C6* (chain) → CCCCC* + C* on Ru(101̄5), chain-C6: a chain of bare carbon atoms
functional: rev-vdW-DF2
remark: not checked against measurements
ΔE of reaction with adsorbates at infinite separation: -0.05 eV

bare W(110), pentakis(dimethylamido)tantalum adsorbed on a full inhibitor layer of aniline (bound by aniline → C6H6N* + ½ H2; 2.0 per nm²), less one molecule per cell,, 1.48 nm² cell
functional: transition-state theory on r2SCAN+rVV10
remark: not checked against measurements; with estimated vibrations
Arrhenius desorption activation energy of the intact molecule at 250 °C: 1.14 eV
log10(A_des / s⁻¹) for molecular desorption at 250 °C: 19.6
lg(k_des/s⁻¹), molecular desorption, T = 150 °C: 6.0
lg(k_des/s⁻¹), molecular desorption, T = 250 °C: 8.6
lg(k_des/s⁻¹), molecular desorption, T = 350 °C: 10.4

amorphous mixed oxide of indium, gallium and zinc in the atomic proportions 3:1:2, In atom (bonded to 6 O; to 5 O without the defect; 2.78 Å from the defect) at interstitial H (charge -1; as a hydroxyl; nearest metals Zn at 2.3 Å, In at 2.4 Å, In at 2.7 Å, In at 2.8 Å and In at 3.0 Å)
functional: DFT (r2SCAN)
remark: not checked against measurements; a learned potential made the glass; metals trap two of the electrons, and in HSE06 such forms are almost never as stable as charge +1; includes a lasting rearrangement of the glass; without the cell's charged background, about 0.2 eV higher per unit of positive charge; with the core hole its sign may differ
initial-state In 1s core-level shift (CLS) from the mean In binding energy in the defect-free film: -0.14 eV
initial-state chemical shift of the In 1s XPS binding energy from the same atom's defect-free value: 0.11 eV

pristine molybdenum (110) substrate, Cl atom (bonded to 3 Mo of the surface; one of 2 alike) of reacted Cl2 (split into 2 × Cl (on Mo)), coverage 0.89 per nm²
functional: r2SCAN ΔSCF on r2SCAN+rVV10 geometries
remark: not checked against measurements; other products may be lower
ΔBE(Cl 2p3/2) relative to Cl-bonded Cl in Cl₂ gas, after adding the adsorbate-free surface work function Φ: -3.86 eV
Cl 2p3/2 XPS shift, initial-state part (ref. Cl bonded to Cl in Cl₂ gas, Φ of adsorbate-free surface added): -0.17 eV
screening contribution to the Cl 2p3/2 binding energy shift vs. Cl bonded to Cl in gaseous Cl₂ (adsorbate-free surface work function added): -3.69 eV

reaction Ir(CH2CHCHCH2)(Cp)* + H* → Ir(CH2CHCHCH2)* + CpH* on Ir(111)
functional: r2SCAN+rVV10//rev-vdW-DF2
remark: this method puts whole depositions too far uphill
ΔE of reaction with adsorbates at infinite separation: -2.76 eV

CH₂CNHCH₂ adsorbate on Co(0001)
functional: optB88-vdW//rev-vdW-DF2
remark: the same calculation in rev-vdW-DF2 missed its lab check
energy of formation from CH₄(g), NH₃(g) and H₂(g): 3.29 eV

the aqueous reaction H3PO4 + Sn(OH)3(OSn(OH)3) → Sn(OH)3(OP(O)(OH)2) + Sn(OH)4, undissociated molecules at 1 mol/L in pure water, no explicit solvent
functional: LC-ωPBE-D3(BJ)/SMD//B3LYP-D4
remark: checked against only a few measurements
free-energy change ΔG from reactants to products at 25 °C: -17.3 kJ mol⁻¹

Si(111), with one F on each top Si atom, etch step (*Si)3Si• + CCl4(g) → (*Si)3SiCl + CCl3(g) (the dangling bond taking Cl from CCl4), 1.15 nm² cell
functional: RPBE//r2SCAN+rVV10
remark: not checked against measurements
initial-state adsorption energy E_ads (negative values indicate binding): 0.29 eV
E_rxn, isolated reactants to isolated products: -1.18 eV
energy of the adsorbed products relative to the separated reactants, before desorption: -1.02 eV
desorption energy of the volatile product: -0.15 eV

α-cristobalite SiO₂(101) with an initial single-silanol density of 4.9 nm⁻², following HCl adsorption at 3.7 nm⁻², reaction HCl(g) → HCl(surface, split or whole), 1.63 nm² cell
functional: r2SCAN+rVV10
remark: not checked against measurements
average reaction energy from zero to this coverage: -0.54 eV
mean ΔE_rxn from 2.5 nm⁻² up to this coverage: -0.54 eV

Ir substituting for Ni in amorphous Ni₅₀Ta₅₀, mean over sites
functional: DFT (r2SCAN)
remark: not checked against measurements; a learned potential made the glass; only 2 sites gave a value
substitutional formation energy referenced to bulk Ir and bulk Ni: -0.63 eV

a-In-Zn-O (cation ratio In:Zn = 1:3), O atom (bonded to 2 In and 2 Zn; 3.48 Å from the defect) at an O vacancy holding one H (charge -1; as H on metal; the missing O was bonded to 2 In and 2 Zn; nearest metals Zn at 1.8 Å, In at 2.0 Å, In at 2.3 Å, Zn at 2.4 Å and Zn at 3.3 Å)
functional: DFT (r2SCAN)
remark: such values missed their lab check; a learned potential made the glass; it may ionize in a larger cell; metals trap two of the electrons, and in HSE06 such forms are almost never as stable as charge +1
¹⁷O NMR quadrupolar coupling parameter C_Q: -3.48 MHz
electric-field-gradient (EFG) asymmetry η: 0.81

Ru substituting for W in amorphous WN, mean over sites
functional: PBEsol on r2SCAN geometries
remark: not checked against measurements; a learned potential made the glass; sites were chosen for an easy hop of the host's atom
migration barrier into a neighboring W vacancy: 0.77 eV